Computed values

TASK run on an O vacancy near the interface of SiO2 on Si(110), 3.4 Å into the amorphous SiO2 from interface 2, at a site bonded to 2 Si (remark: one site in one model; the carrier is trapped on other atoms nearby; its rebonding leaves an atom further out short of a bond; the same calculation in HSE06 missed its lab check) finished: spacing of the (q/q−1) and (q+1/q) charge transition levels, U_eff = ε(q/q−1) − ε(q+1/q), at q = +1 = -1.54 eV
HISS run on vacant Si site near the interface of SiO2 on 4H-SiC(1-100), 4H-SiC region, 5.6 Å from interface no. 2, 4 C in the site's first coordination shell (remark: one site in one model; the same calculation in HSE06 missed its lab check) finished: spacing of the (q/q−1) and (q+1/q) charge transition levels, U_eff = ε(q/q−1) − ε(q+1/q), at q = -2 = 0.36 eV, spacing of the (q/q−1) and (q+1/q) charge transition levels, U_eff = ε(q/q−1) − ε(q+1/q), at q = -3 = 0.55 eV
TASK run on interstitial C near the interface of amorphous HfO2 on amorphous InGaZn4O7, 1.1 Å into the amorphous InGaZn4O7 from interface 2, bonded to 3 O at charge +4, bonded to 1 In + 2 O at charge 0 (remark: one site in one model; includes a wider rearrangement of the stack; the defect moves or rebonds away from this site; not converged with the cell's size; its depth differs with its charge; the same calculation in HSE06 missed its lab check) finished: spacing of the (q/q−1) and (q+1/q) charge transition levels, U_eff = ε(q/q−1) − ε(q+1/q), at q = +2 = 2.48 eV, spacing of the (q/q−1) and (q+1/q) charge transition levels, U_eff = ε(q/q−1) − ε(q+1/q), at q = +1 = -2.03 eV